HSE06+D3 predicts that CsNaTe (P4/nmm, tetragonal) has an E_f of -1.21 eV/atom.
r2SCAN+U gives Ni7(PO4)6 (P-1) an E_f of -1.86 eV/atom.
r2SCAN+rVV10 predicts that CsIn5S8 (C2/m) has an E_f of -0.92 eV/atom.
r2SCAN meta-GGA predicts that PbTiS2 (R-3m, rhombohedral) has an E_f of -1.19 eV/atom.
r2SCAN+rVV10 predicts that Hf2GaN (P6_3/mmc, hexagonal) has an E_f of -1.27 eV/atom.
r2SCAN meta-GGA predicts that MgAg3In3 (R3m) has an E_f of -0.07 eV/atom.
HSE06 hybrid DFT predicts that ordered Hg0.5Cd0.5Te (R3m, rhombohedral) has an E_f of -0.44 eV/atom.
r2SCAN+rVV10 gives Bi2Ta3S6 (P63/mcm) an E_f of -1.03 eV/atom.
In the lab, Cu2O (Pn-3m) shows a formation enthalpy of -170 kJ/mol (298 K). r2SCAN+rVV10 gives cuprite (copper(I) oxide) an E_f of -0.49 eV/atom.
As measured, SrUO4 (R-3m) has a formation enthalpy of -3.4368 eV/atom (α, 298.15 K, critically selected value from earlier measurements). HSE06 hybrid DFT gives rhombohedral strontium uranate an E_f of -3.35 eV/atom.
r2SCAN meta-GGA predicts that Pr2Cu7Al3 (P2/m) has an E_f of -0.35 eV/atom.
r2SCAN meta-GGA gives Fe3Pd4Cu (P4/mmm, tetragonal) an E_f of -0.12 eV/atom.
r2SCAN meta-GGA predicts that Ge(CO3)2 (Pa-3, cubic) has an E_f of -1.42 eV/atom.
r2SCAN+rVV10 gives GeNb2O6 (Cc, monoclinic) an E_f of -2.58 eV/atom.
r2SCANh gives Pb2Ti3O8 (P2_1/m, monoclinic) (spin polarisation off) an E_f of -2.68 eV/atom.
r2SCAN meta-GGA gives YCo2Ga3 (P6/mmm, hexagonal) an E_f of -0.41 eV/atom.
r2SCAN meta-GGA predicts that HoPt4 (Cmmm) has an E_f of -0.89 eV/atom.
vdW-DF3-opt2 predicts that ZrSnTe4 (Cmc2_1, orthorhombic) has an E_f of -0.54 eV/atom.
Experiment gives CuAl (C2/m) a formation enthalpy of -9.5 kcal/mol (298 K). r2SCAN meta-GGA gives eta2-CuAl (C2/m) an E_f of -0.24 eV/atom.
r2SCAN+rVV10 predicts that BaSrCeBiO6 (P-1, triclinic) has an E_f of -2.75 eV/atom.
r2SCAN meta-GGA gives CaNi2Al (Fm-3m, cubic) an E_f of -0.11 eV/atom.
r2SCAN meta-GGA gives Tb2FeCo2 (Cmce) an E_f of -0.08 eV/atom.
r2SCAN meta-GGA predicts that BaIn2 (Imma) has an E_f of -0.66 eV/atom.
r2SCAN meta-GGA predicts that Mg2VO3 (P-3m1, trigonal) has an E_f of -2.73 eV/atom.
r2SCAN+rVV10 gives Y2CuSe (Cmcm, orthorhombic) an E_f of -1.15 eV/atom.
Measurements on Mg3N2 (Ia-3) find a formation enthalpy of -461 kJ/mol (cubic). r2SCAN meta-GGA predicts that anti-bixbyite magnesium nitride has an E_f of -0.92 eV/atom.
HSE06 hybrid DFT gives ordered Mg0.875Hg0.0625Zn0.0625O (P4/mmm, tetragonal) an E_f of -2.49 eV/atom.
r2SCANh gives magnesium thiochromite (MgCr2S4) (Fd-3m, cubic) an E_f of -1.31 eV/atom.
r2SCAN+rVV10 predicts that CuHg2GaSe4 (I-42m, tetragonal) has an E_f of -0.38 eV/atom.
r2SCAN meta-GGA predicts that Ba2GeAs2 (P2_1/c, monoclinic) has an E_f of -1.10 eV/atom.
r2SCAN+rVV10 gives Li3Ag (Fm-3m, cubic) an E_f of -0.09 eV/atom.
r2SCAN+rVV10 gives BSe (R-3m) an E_f of -0.23 eV/atom.